Computed values

## tetragonal Co2(PO4)F in I4_1/amd
r²SCAN+U results
site magnetic moment (max.): 2.63 μB
magnetic polarization J: 0.00 T
energy gain of the FM state over the most stable alternative spin configuration: -13 meV per magnetic atom

## orthorhombic Tb2SnS5 in Pbam
DFT-PBE results
calculated density: 5.83 g/cc
E_hull (compound itself excluded from the hull): 22 meV per atom
experiment: density 6.002 g/cm³ (orthorhombic, from X-ray cell)